Computed values

With TPSSh, we obtain for CuZn₂AlSe₄ (space group I4̄2m) a calculated min. direct gap of 1.891 eV.
Calculations on YIr2Al3 (space group P6/mmm) with GGA-PBEsol yield a B0 of 154 GPa.
Calculations on CoNiGaHg (space group Pmmm) with HSE06 hybrid DFT yield a V/N of 13.4 Å³ per atom.
Calculations on PtCl₂Br₂ (space group P2/m) with DFT-LDA (remark: without LO-TO splitting) yield a maximum zone-center phonon frequency (no LO-TO splitting) of 329 1/cm.
With r2SCAN meta-GGA, we obtain for GeSi₇ (space group Cm) (-0.8% biaxial strain in the (001) plane) a min. optical phonon freq. at Γ (imag. as negative) of 99.50 1/cm.
Calculations on AgZn2Al (space group I-4m2) with PET-OMat-S (machine-learned potential) yield a min. optical phonon freq. at Γ (imag. as negative) of 104.0 1/cm.
Calculations on PbGe4S2Se3 (space group R3m) with r2SCAN meta-GGA yield a min. optical phonon freq. at Γ (imag. as negative) of 31.40 1/cm.
Calculations on chalcopyrite ZnGeP2 (space group I-42d) (-1.5% biaxial strain in the (001) plane) with HLE16 yield an average ε∞ of 9.014 and a mean long-wavelength refractive index of 3.002. As measured, unstrained ZnGeP2 (chalcopyrite, I-42d) has an electronic permittivity of 10.07 and a refractive index of 3.09.
With GGA-PBEsol, we obtain for ScZrW₄ (space group F4̄3m) an electrical resistivity at 300 K of 18.4 μΩ cm.
With PET-MAD-S 1.6 (machine-learned potential), we obtain for Al6Si5 (space group R-3c) a min. optical phonon freq. at Γ (imag. as negative) of 76.82 1/cm.
With r2SCAN meta-GGA, we obtain for Mg₄CuSi (space group I422) an electrical resistivity at 300 K of 12.8 μΩ cm.
Calculations on CuAgGe₄P₆ (space group Cm) with GGA-PBEsol yield an E_form of -0.05 eV atom⁻¹.